formula  symmetry  system  functional  remark  initial-state O 1s binding-energy shift from the perfect crystal (one atom 2.0 Å from the defect's centre, the lower in value of 2 sorts there) [eV]  initial-state O 1s binding-energy shift from the perfect crystal (one atom 2.0 Å from the defect's centre, the higher in value of 2 sorts there) [eV]  initial-state O 1s binding-energy shift from the perfect crystal (one atom 2.1 Å from the defect's centre, the lower in value of 2 sorts there) [eV]  initial-state O 1s binding-energy shift from the perfect crystal (mean over 2 atoms 2.1 Å from the defect's centre, the higher in value of 2 sorts there) [eV]  initial-state O 1s binding-energy shift from the perfect crystal (one atom 2.2 Å from the defect's centre) [eV]  initial-state O 1s binding-energy shift from the perfect crystal (one atom 2.8 Å from the defect's centre) [eV]
monoclinic HfO₂  P2₁/c  silver dopant on a hafnium site, in the q = +1 charge state  r2SCAN  such values missed their lab check  1.48  1.71  0.93  1.15  0.81  -0.45